{"compound": "KGeSb", "space_group": "P63mc, no. 186", "method": "TPSS", "E_f [eV per atom]": -0.28}
{"compound": "Ba2ZrTiO6", "space_group": "Pmm2", "method": "LAK", "remark": "doubtful: it includes the strain energy of another functional's geometry", "E_f [eV per atom]": -3.55}
{"compound": "InGaSbBi", "space_group": "R3m", "system": "2 + 2 superlattice", "method": "PBE+D3", "remark": "doubtful: it includes the strain energy of another functional's geometry", "E_f [eV per atom]": -0.04}
{"compound": "Ba2TaSnO6", "space_group": "P4/mmm", "system": "2 + 2 superlattice", "method": "MACE-MPA-0 (machine-learned potential)", "E_f [eV per atom]": -2.70}